First-principles data

We ran MACE-MPA-0 (machine-learned potential) on monoclinic iron cobalt nickel boride Fe3Co2Ni3B4 [Cm, #8] and found that its volume is 8.8 Å³ per atom.

When orthorhombic Au-Ag-Al compound AuAg4Al(100) [Cmmm, #65] (d_slab = 7.8 Å) is calculated with r2SCAN+SOC, the surface energy is 1.10 J/m².

We ran DFT (PBEsol) on trigonal Ce2O2S [P-3m1, #164] and found that its density of states within about 0.2 eV of the Fermi level is 2.086 states/eV per atom and its largest spin moment on one atom is 0.849 μB.

As measured, ZnSnAs2 (I-42d) has a Young's modulus of 98 GPa. We ran DFT (PBEsol) on chalcopyrite zinc tin arsenide and found that its shear modulus (Hill average) is 31.97 GPa, its Young's modulus (Hill average) is 81.67 GPa, its elastic constant C11 is 88.60 GPa, its elastic constant C12 is 47.43 GPa, its elastic constant C13 is 46.78 GPa and its elastic constant C33 is 90.81 GPa.

When monoclinic strontium copper germanide SrCu3Ge2(100) [C2/m, #12] (d_slab = 7.1 Å) is calculated with r2SCAN+D3(BJ)+SOC (remark: doubtful: it includes the strain energy of another functional's geometry), the surface energy is 1.30 J/m².

We ran DFT (PBEsol) on the H_i⁰ defect in orthorhombic V-Co compound V3Co13 [Amm2, #38] (32-atom supercell, V-rich conditions) (remark: doubtful) and found that its defect formation energy is -0.20 eV.

We ran r2SCAN+rVV10 on a sheet of MnCoS2 [P-4m2] (2 layers) and found that its density of states within about 0.2 eV of the Fermi level is 0.576 states/eV per atom.

When monoclinic Co-Cu-Al compound CoCu2Al(010) [C2/m, #12] (d_slab = 4.0 Å) is calculated with PET-OMat-S (machine-learned potential), the surface energy is 1.90 J/m².

When the Hf_Lu defect in M-type lutetium tantalate [C2/c, #15] (sublattice concentration 1/4) is calculated with HSE06 hybrid DFT (remark: doubtful: differences from other cells or methods may come from unequal k-meshes, smearings or other settings), the largest spin moment on one atom is 0.421 μB.

We ran EV93 on cubic cesium rubidium iron fluoride Cs2RbFeF6(110) [Fm-3m, #225] (d_slab = 13.0 Å) and found that its electron affinity is 3.07 eV.

When the Pd_Cu defect in monoclinic Hf-Cu-Al compound Hf3Cu2Al7 [C2/m, #12] (sublattice concentration 1/6) is calculated with HSE06 hybrid DFT, the density of states within about 0.4 eV of the Fermi level is 0.266 states/eV per atom.

We ran HSE06 hybrid DFT on the V_Rb⁰ defect (site 1 of 2) in monoclinic rubidium calcium thorium selenide Rb2CaThSe4 [P2/m, #10] (32-atom supercell) and found that its calculated widest gap near the Fermi level is 2.951 eV and its calculated gap between filled and empty levels is 0.000 eV.

Measurements on undoped ZnTa2O6 (Pbcn) find a band gap of 4.36 eV. We ran r2SCAN meta-GGA on Mo substituting for Zn in ZnTa2O6 [P42/mnm] (1 in 4) and found that its calculated widest gap near the Fermi level is 1.854 eV and its calculated gap between filled and empty levels is 0.238 eV.

We ran DFT (PBEsol) on tetragonal Ti-Ir-In compound TiIr2In(110) [P4/mmm, #123] (d_slab = 8.4 Å) and found that its surface energy is 2.02 J/m².

When the Hg_Al defect (site 1 of 4) in trigonal aluminum (Al) [P31m, #157] (sublattice concentration 1/54) is calculated with HSE06 hybrid DFT, the density of states within about 0.4 eV of the Fermi level is 0.398 states/eV per atom.

We ran MACE-MPA-0 (machine-learned potential) on monoclinic titanium nitride Ti5N [C2/c, #15] and found that its volume is 15.0 Å³ per atom.

When delta′-strontium metasilicate [P21/c, #14] is calculated with MS1, the calculated widest gap near the Fermi level is 5.464 eV and the calculated gap between filled and empty levels is 5.464 eV.

When trigonal CSnTaZr(11-20) [P-3m1, #164] (d_slab = 8.2 Å) is calculated with HSE06 hybrid DFT, the calculated band gap is 0.00 eV.

When the (10-10) surface of Pb6STe5 [P-3m1] (11.7 Å film) is calculated with vdW-DF-cx (remark: doubtful: it includes the strain energy of another functional's geometry), the surface energy is 0.55 J/m².

We ran HSE06 hybrid DFT on the Ti_Y defect in monoclinic La-Y-Ru-Zn compound LaYRu2Zn [Cm, #8] (sublattice concentration 1/6) and found that its density of states within about 0.4 eV of the Fermi level is 0.476 states/eV per atom.

We ran r2SCAN meta-GGA on trigonal Ni-Au-Cu-Sn compound Ni3Au2CuSn6(11-20) [P-31m, #162] (d_slab = 3.5 Å) (remark: doubtful) and found that its density of states within about 0.2 eV of the Fermi level is 0.611 states/eV per atom.

When the V_Se⁰ defect (next to 1 Hf and 2 Zr) in trigonal HfS4Se4Zr3 [P3m1, #156] (36-site supercell, all Δμ = 0 relative to the elemental phases) is calculated with HSE06+D3(BJ) (remark: doubtful: it includes the strain energy of another functional's geometry), the defect formation energy is 3.85 eV.

When the V_Ge⁰ defect (site 3 of 3) in monoclinic Ge5SnTe6 [Pm, #6] (24-site supercell, all Δμ = 0 relative to the elemental phases) is calculated with r2SCAN meta-GGA (remark: doubtful), the defect formation energy is 0.44 eV.

We ran HSE12 on a (010) film of rubidium cobalt oxide RbCo3O6 (thickness ≈ 13 Å, indices referred to the ordered cell) and found that its net moment is 0.35 μB per atom.